Calculated properties

Crystal	Space group	Case	Method	Moment within spheres of topmost atoms (Gd) [μB]	Moment within spheres of topmost atoms (Ru) [μB]
Gd5Ru2	C2/c	(100) surface, ending in Gd over Ru	DFT (r2SCAN)	7.23	0.40